Simulation summary

| Formula | Space group | System | Functional | Remark | Equilibrium activation energy Q for diffusion via Ru vacancies in the Ru-rich limit, measured from its lowest-energy site [eV] | Equilibrium Ea for Ti-vacancy-assisted diffusion from the ground-state site, Ru-rich [eV] | Equilibrium Ea for Ru-vacancy-assisted diffusion from the ground-state site, Ti-rich [eV] | Equilibrium activation energy Q for diffusion via Ti vacancies in the Ti-rich limit, measured from its lowest-energy site [eV] |
|---|---|---|---|---|---|---|---|---|
| RuTi | Pm-3m | dissolved Rh, rich limits set by the pure elements or spontaneous vacancies, ignoring other compounds | r2SCAN | this method missed its lab check; this route is in doubt | 7.06 | 5.69 | 5.36 | 10.78 |